Calculated properties

InNi4Sb in #63; DFT-r2SCAN; ⟨q_Bader⟩(Ni): -0.20 e; ⟨q_Bader⟩(In): 0.45 e; ⟨q_Bader⟩(Sb): 0.33 e
Au2MgO16S4 in #43; DFT-r2SCAN; zz component of the Mg electric-field-gradient tensor in its principal axis system: 0.42 ×10²¹ V/m²; ηQ(Mg): 0.47; magnitude of the Mg quadrupole coupling constant: 2.00 MHz; maximum magnesium nuclear quadrupole resonance (NQR) frequency: 0.577 MHz